First-principles data

PBE run on Hf₂CoNi₃Si₄ [#21], (001) biaxial strain, ε = -0.75% finished: density of states within about 0.2 eV of the Fermi energy = 0.541 states/eV per atom, spin polarization near the Fermi level = 1.90 %, maximum site-projected spin moment = 0.582 μB, strain energy Es = 1.684 meV atom⁻¹, mean biaxial stress (tension positive) = -2.463 GPa
HSE06@PBE run on LiCaN [#62], (001) biaxial strain, ε = +2% finished: calculated Eg^dir = 2.487 eV
PET-OMat-S (machine-learned potential) run on HfCuAl [#216] (remark: without LO-TO splitting) finished: top zone-centre optical mode = 282 cm-1
PBE run on GeSnO₄ [#14], (001) biaxial strain, ε = +1.6% finished: V/N = 11.3 A^3/atom